Calculated properties

- Dy on AlAs(001): DFT (r2SCAN) interfacial energy -2.01 J m-2
- Cd on BAs(001): DFT (r2SCAN) interfacial energy 0.24 J m-2